Calculated properties

With HSE06 hybrid DFT, we obtain for IrBa2O5 (Pnma, no. 62) a calculated minimum vertical gap between the valence and conduction bands of 2.06 eV.
With HSE06 hybrid DFT, we obtain for SnZnSbP (Cc, no. 9) a calculated minimum vertical gap between the valence and conduction bands of 0.88 eV, a calculated electronic band gap Eg with SOC included of 0.80 eV, a calculated density of 5.21 g/cc and an E_compound − E_competing phases of 28 meV per atom.
With r2SCAN meta-GGA, we obtain for the (0001) surface plane of Ru5W (P-62m, no. 189) a surface formation energy of 2.72 J/m^2.
Calculations on Sc3SiTe2 (C2/m, no. 12) with r2SCAN meta-GGA yield a net magnetization of 0.00 μB per atom.
Calculations on GaMn3C (Pm-3m, no. 221) with r2SCAN meta-GGA yield an enthalpy of formation of -0.16 eV atom⁻¹.
With r²SCAN+rVV10, we obtain for Cd2MgTe3 (Cc, no. 9) an area fraction of the dominant facet family in the Wulff shape of 33 % and a Wadell sphericity of the Wulff polyhedron of 0.90.
With r²SCANh, we obtain for Zn8Ge4Si4P15N (P1, no. 1) an enthalpy of formation of -0.34 eV atom⁻¹.
Calculations on Mn2Y2O7 (Fd-3m, no. 227) with r²SCAN+U yield a calculated VBM–CBM gap of 1.69 eV.
Calculations on YPd4 (Imma) with r2SCAN meta-GGA yield a net magnetization of 0.00 μB per atom.
With r²SCAN+rVV10, we obtain for the (100) surface plane of OsSbS (P21/c, no. 14) a surface formation energy of 1.71 J/m^2.
Calculations on the (131) surface plane of GaY6Se3S2 (C2/m, no. 12) with r²SCAN+rVV10 yield a surface formation energy of 0.85 J/m^2.
Calculations on BaSCNCl (P21/m, no. 11) with r2SCAN meta-GGA yield a bulk modulus of 30 GPa.
With r2SCAN meta-GGA, we obtain for the (121) surface plane of magnesium metasilicate perovskite a surface formation energy of 1.38 J/m^2.
Calculations on Zr2BiO2 (I4/mmm, no. 139) with r²SCAN+rVV10 yield a net magnetization of 0.00 μB per atom.
Calculations on interstitial Pd in Ni3B (Pnma) with r2SCAN meta-GGA yield a total magnetic moment of the cell with one extra Pd atom relative to the pristine cell of 2.11 μB.
With G0W0 with spin-orbit coupling, we obtain for SnZr3O8 (P1, no. 1) a calculated VBM–CBM gap of 5.50 eV.